Q: What does DFT-r2SCAN give for cubic tantalum nitride?
A: The magnetic moment per atom is 0.0 μ_B/atom.

Q: What does DFT-r2SCAN give for HfTaC2 (R-3m)?
A: The magnetic moment per atom is 0.0 μ_B/atom.